{"compound": "amorphous 1:2:1 indium-gallium-zinc oxide", "system": "nearest metal to an H on metal at an O vacancy holding one H (charge +1)", "method": "LAK on r2SCAN geometries", "remark": "such values missed their lab check; a learned potential made the glass; some sites include a lasting rearrangement of the glass", "⁶⁷Zn QCC magnitude (C_Q), avg. of 4 sites where the metal is Zn [MHz]": 21.5, "min abs(C_Q) of ⁶⁷Zn over 4 sites where the atom is Zn [MHz]": 13.6, "4-site maximum of the magnitude of C_Q = eQV_zz/h for Zn-67 where the atom in question is Zn [MHz]": 35.1, "1σ spread in the magnitude of C_Q(⁶⁷Zn) across 4 Zn sites [MHz]": 9.4, "⁷¹Ga nuclear quadrupole coupling constant C_Q (mean absolute value, 18 sites with Ga in that position) [MHz]": 20.8, "smallest magnitude of the ⁷¹Ga quadrupole coupling constant C_Q over 18 sites where the metal is Ga [MHz]": 3.7}
{"compound": "amorphous 1:3:2 indium-gallium-zinc oxide", "system": "metal with a share of the trapped electrons at interstitial H (charge -1; with two electrons trapped on metals)", "method": "DFT (r2SCAN)", "remark": "such values missed their lab check; a learned potential made the glass; some sites include a lasting rearrangement of the glass; most sites are probably less stable than at charge +1", "⁶⁷Zn QCC magnitude (C_Q), avg. of 6 sites where the metal is Zn [MHz]": 22.3, "min abs(C_Q) of ⁶⁷Zn over 6 sites where the atom is Zn [MHz]": 15.9, "6-site maximum of the magnitude of C_Q = eQV_zz/h for Zn-67 where the atom in question is Zn [MHz]": 35.1, "1σ spread in the magnitude of C_Q(⁶⁷Zn) across 6 Zn sites [MHz]": 7.2, "⁷¹Ga nuclear quadrupole coupling constant C_Q (mean absolute value, 20 sites with Ga in that position) [MHz]": 22.8, "smallest magnitude of the ⁷¹Ga quadrupole coupling constant C_Q over 20 sites where the metal is Ga [MHz]": 12.1}
{"compound": "amorphous In-Ga-Zn oxide (In:Ga:Zn = 1:1:2)", "system": "nearest metal to an H on metal at an O vacancy holding two H (charge +2)", "method": "LAK on r2SCAN geometries", "remark": "such values missed their lab check; a learned potential made the glass; some sites include a lasting rearrangement of the glass", "⁶⁷Zn QCC magnitude (C_Q), avg. of 6 sites where the metal is Zn [MHz]": 25.3, "min abs(C_Q) of ⁶⁷Zn over 6 sites where the atom is Zn [MHz]": 19.4, "6-site maximum of the magnitude of C_Q = eQV_zz/h for Zn-67 where the atom in question is Zn [MHz]": 38.3, "1σ spread in the magnitude of C_Q(⁶⁷Zn) across 6 Zn sites [MHz]": 7.1}
{"compound": "a-In-Zn-O (cation ratio In:Zn = 1:2)", "system": "metal atom (of those within 4 Å) whose 1s level changes most at interstitial H (charge +1)", "method": "DFT (r2SCAN)", "remark": "such values missed their lab check; a learned potential made the glass; some sites aren't minima in HSE06; some sites include a lasting rearrangement of the glass", "⁶⁷Zn QCC magnitude (C_Q), avg. of 21 sites where the metal is Zn [MHz]": 23.2, "min abs(C_Q) of ⁶⁷Zn over 21 sites where the atom is Zn [MHz]": 8.5, "21-site maximum of the magnitude of C_Q = eQV_zz/h for Zn-67 where the atom in question is Zn [MHz]": 51.7, "1σ spread in the magnitude of C_Q(⁶⁷Zn) across 21 Zn sites [MHz]": 9.9, "⁶⁷Zn NQCC magnitude abs(C_Q), averaged over the 17 sites where it is bonded to 4 O [MHz]": 21.8, "⁶⁷Zn NQCC magnitude abs(C_Q), averaged over the 3 sites where it is bonded to 5 O [MHz]": 21.8}
{"compound": "a-Ga-Zn-O (cation ratio Ga:Zn = 1:5)", "system": "metal with a share of the trapped electrons at an O vacancy holding one H (charge -1; with two electrons trapped on metals)", "method": "DFT (r2SCAN)", "remark": "such values missed their lab check; a learned potential made the glass; some sites may ionize in a larger cell; some sites aren't minima in HSE06; most sites are probably less stable than at charge +1", "⁶⁷Zn NQCC magnitude abs(C_Q), averaged over the 19 sites where it is bonded to 3 O [MHz]": 18.2}